Compound & Case & Functional & Remark & Result \\
\hline
B diffusion along the coincidence interface of W(001) with TiN(001) & near-coincidence 8:9 cell, rotated through 45°, TiN layer under -0.2% and -0.2% in-plane strain & r²SCAN & this method missed its lab check; an idealized interface & segregation energy referenced to the solute's lowest-energy site in bulk W (negative values favor segregation) -4.18 eV \\
CHCHCCHCHCHCC adsorbed on Rh(100) & - & rev-vdW-DF2 & this method missed its lab check & E_form using CH4 gas and H2 gas as references 6.78 eV \\
reactant complex of the gas-phase oxidative addition Cu(acac) + N2H4 → Cu(acac)(NH2)2 & singlet; acac: acetylacetonate & ωB97X-D3(BJ) & - & scissile N–N bond distance 1.44 Å; Mayer BO for the N-N bond that undergoes cleavage 1.06; Cu–N distance for the shorter bond formed in the reaction 1.98 Å; MBO of the shorter Cu–N bond formed by the reaction 0.52; r(Cu–N) for the longer of the bonds formed in the reaction 2.81 Å; Mayer bond order of the longer Cu-N bond formed in the reaction 0.00 \\
bare (100) surface of TiC & ordered monolayer of the carboxylic acid C9H18O2 (R-COOH → RCOO* + ½ H2, R = octyl), Γ = 5.36 molecules nm⁻², 1/cell & BEEF-vdW on rev-vdW-DF2 geometries & not checked against measurements & grafting energy per molecule from the vapour onto the ungrafted surface (favourable when negative) -1.12 eV; work function of the bare surface 4.64 eV \\
HfF4(100) with one added HfF4 unit & reaction Hf* + 4 F* + 2 Si(CH3)3(OCH3)(g) → HfF2(OCH3)2(g) + 2 SiF(CH3)3(g) at the added Hf atom (originally bonded to 6 F), 1.52 nm² cell & RPBE//r2SCAN+rVV10 & r2SCAN+rVV10 missed its lab check on which materials etch & overall reaction energy per atom removed -0.44 eV \\
H3O⁺-promoted hydrolysis in water of the Ti-O bond in Ti(OSiH3)2(OH)-OSiH3, a cluster model of titanium silicate & hydrolysis in 1 M etchant with 3 extra explicit solvent waters & PBE0-D3(BJ)/SMD//B3LYP-D4 & this method missed its lab check; the change with temperature is unreliable; the metal has fewer neighbors than in many solids, so may react far more easily than its film; the metal may hold too few waters; ωB97M-V's barriers on metals are below measured ones; forms with a further bridge, which can be much lower, were left out & common logarithm of the transition-state theory (TST) rate per bond per second in 1 molar etchant at 80 °C 2.4; common logarithm of the transition-state theory (TST) rate per bond per second in 1 molar etchant at 160 °C 2.2 \\
the aqueous cleavage of the Ge-Si bond of GeH(SiH3)(OH)-SiH3 (a cluster model of SiGe) by water (helped by H3PO4) & 3 further explicit waters, etchant at 1 mol/L, direct path with no adduct & ωB97M-V/SMD//B3LYP-D4 & this method missed its lab check; ωB97M-V's barriers for Ge and SiGe are far above those from measured etch rates & Δ‡G at 25 °C (greatest increase from the reactants or any preceding local minimum) 168.8 kJ/mol; common logarithm of the transition-state theory (TST) rate per bond per second in 1 molar etchant at 25 °C -16.8; log k2 (Eyring, per bond, k2 in M⁻¹ s⁻¹, 25 °C, infinite dilution) -16.8 \\
adsorbate-free β-Si3N4(0001) & Cl atom (bonded to Si, and to Si of the surface; Cl-Si 2.34 Å, Cl-surface Si 2.24 Å) of intact adsorbed SiHCl3, coverage 0.67 × 10¹⁴ cm⁻² & r2SCAN+rVV10 & the surface is metastable, as it has a lower form; at best metastable, as a reacted form is lower & z coordinate relative to the highest non-hydrogen atom of the slab without adsorbate 1.5 Å \\